Simulation summary

NiScGe in Pnma, r²SCAN geometry, b < a < c setting by PBEsol + Boltzmann transport with a constant relaxation time (remark: the same calculation in r2SCAN missed its lab check on Hall coefficients for a constant mean free path; so anisotropic that a polycrystal's value can lie far from the mean) -> ordinary weak-field Hall coefficient at 295 K (negative if electron-like) (field along a) 5.86 ×10⁻¹⁰ m³/C, ordinary weak-field Hall coefficient at 295 K (negative if electron-like) (field along b) 1.24 ×10⁻¹⁰ m³/C, ordinary weak-field Hall coefficient at 295 K (negative if electron-like) (field along c) 2.17 ×10⁻¹⁰ m³/C, ordinary weak-field Hall coefficient at 295 K (negative if electron-like) (averaged over directions) 3.09 ×10⁻¹⁰ m³/C
Rh in Fm-3m, randomly placed interstitial H atoms, 2.9 per 100 lattice sites by r2SCAN on PBEsol geometries -> rough share of the projected density of states at the Fermi level (on Rh) 100 %, rough share of the projected density of states at the Fermi level (on H) 0.0 %
gaseous TeH(OEt), name: ethoxohydridotellurium by binary-encounter-Bethe (BEB) theory on Hartree-Fock orbitals with an ωB97M-V threshold (remark: not checked against measurements) -> electron-impact ionization rate coefficient (Maxwellian electrons, kT = 2 eV) 5.5e-16 m³/s, electron-impact ionization rate coefficient (Maxwellian electrons, kT = 3 eV) 3.5e-15 m³/s, electron-impact ionization rate coefficient (Maxwellian electrons, kT = 5 eV) 1.9e-14 m³/s, electron-impact ionization rate coefficient (Maxwellian electrons, kT = 10 eV) 9e-14 m³/s
gas-phase reaction Ge(vinyl)Cl3 → GeCl3 + vinyl by a collision-limit estimate on ωB97M(2)//PBE0-D3(BJ) (remark: not checked against measurements) -> log10 of an upper bound on the high-pressure rate constant in s⁻¹ (200 °C) -21.0, log10 of an upper bound on the high-pressure rate constant in s⁻¹ (300 °C) -14.0, log10 of an upper bound on the high-pressure rate constant in s⁻¹ (400 °C) -9.1
lone iridium adatom on suspended monolayer graphene with a subnanometre one-ring pore (six C atoms removed) whose 6 edge atoms are each capped by one hydrogen atom by HSE06+rVV10 on r2SCAN+rVV10 geometries (remark: the same calculation in r2SCAN+rVV10 missed its lab check; a lower state that displaces an atom of the sheet isn't counted) -> binding energy (at its deepest site, against the free atom, positive if bound) 1.85 eV, energy relative to an adatom on the pristine sheet (at its deepest site) -0.68 eV
tetragonal tungsten silicide by r2SCAN+SOC + Boltzmann transport (remark: the same calculation in r2SCAN missed its lab check) -> phonon-limited resistivity at 295 K (along a) 12.9 μΩ cm, phonon-limited resistivity at 295 K (along c) 8.74 μΩ cm, phonon-limited resistivity at 295 K (averaged over directions) 11.2 μΩ cm
low-density amorphous InGaZnO₄ (5.53 g/cm³), random atom, without defects by r2SCAN ΔSCF (remark: not checked against measurements; a learned potential made the glass) -> core-level O 1s binding-energy shift (relative to its element's mean in the defect-free film, mean over 64 sites) 0.01 eV, core-level O 1s binding-energy shift (relative to its element's mean in the defect-free film, lowest of 64 sites) -0.79 eV, core-level O 1s binding-energy shift (relative to its element's mean in the defect-free film, highest of 64 sites) 0.87 eV, scatter (1σ) of the core-level O 1s binding-energy shift (over 64 sites) 0.36 eV, core-level O 1s binding-energy shift (relative to its element's mean in the defect-free film, mean over the 5 sites where it's bonded to 2 Ga and 1 Zn) 0.17 eV, core-level O 1s binding-energy shift (relative to its element's mean in the defect-free film, mean over the 5 sites where it's bonded to 1 Ga and 2 Zn) -0.21 eV
lone Cu adatom on an Cr-doped Cu(111) surface (1/4 of top-layer sites substituted) by r2SCAN+rVV10 (remark: not checked against measurements; the added element's arrangement is assumed) -> hopping diffusion barrier in the easiest direction 0.439 eV
asymmetric 48.2° grain boundary (5 -7 1)/(-1 -1 1) (Σ15) in CsCl-type RuAl by PBEsol (remark: not checked against measurements) -> grain boundary energy 1.73 J/m²
gas-phase dissociative ionization e⁻ + ZrF4(SMe2) → ZrF3(SMe2) + F⁺ + 2 e⁻ by B2GP-PLYP-D3(BJ)//ωB97X-D3(BJ) (remark: not checked against measurements) -> thermochemical threshold energy at 0 K 24.11 eV
scandium-doped wurtzite GaN (45.8% of cation sites), fully relaxed Ga₂₆Sc₂₂N₄₈ supercell, one special quasi-random structure by r2SCAN+rVV10 (remark: not checked against measurements) -> static permittivity perpendicular to c (at fixed strain) 10.96, static permittivity along c (at fixed strain) 14.37
α-cristobalite SiO₂(101) with 4.9 Q³ silanols/nm², surface O atom (bonded to H and Si, and to Hf of the adsorbate; level with the adsorbate-free surface's top heavy atom) beside the adsorbed product of the step O-Hf(NEtMe)3* + NH3 → O-Hf(NH2)(NEtMe)2* + HNEtMe (earlier: Hf(NEtMe)4 binds at O-H and loses NEtMe as HNEtMe), adsorbate coverage of 0.61 per nm² by r2SCAN+rVV10 (remark: the product may have lower forms) -> bond length O-H 0.97 Å, bond length O-Si 1.65 Å, bond length O-Hf (to the adsorbate) 2.53 Å
cubic aluminium arsenide, W at the Al position (WAl), q = +1, 2 unpaired spins by r²SCAN -> displacement of W from the lattice site 0.01 Å
loss of one H atom from adsorbed AlH₃ to the Al/Rh-terminated RhAl(110) surface, leaving AlH₂* and H* by harmonic transition-state theory on r2SCAN+rVV10//rev-vdW-DF2 (remark: the same calculation in rev-vdW-DF2 missed its lab check on barriers) -> log10 of the forward rate constant in s⁻¹ (200 °C) 12.9, log10 of the forward rate constant in s⁻¹ (300 °C) 12.9, log10 of the forward rate constant in s⁻¹ (400 °C) 12.9, log10 of the backward rate constant in s⁻¹ (300 °C, per site at unit coverages) 12.3, log10 of the reaction probability per collision from the gas (300 °C) 0.0
Pca2_1 ZrO₂:Al with 6.25% Al on the cation sublattice and 1.56% compensating plus 1.56% uncompensated V_O on the O sublattice, 0 GPa, one Zr₃₀Al₂O₆₂ quasirandom supercell, spatially uniform +P to −P switching, cross-plane oxygen motion through Pbcm by HSE06 on r2SCAN+rVV10 geometries -> theoretical band gap (at the transition state) 1.92 eV
CH3NH2 adsorbed on Mo/N-terminated β-Mo2N(001) by rev-vdW-DF2 -> zero-point energy change on adsorption 0.09 eV, net Bader charge on the adsorbate 0.05 e, work function change on adsorption (one adsorbate per 1.08 nm²) -0.70 eV, highest harmonic wavenumber of the adsorbate 3382 cm-1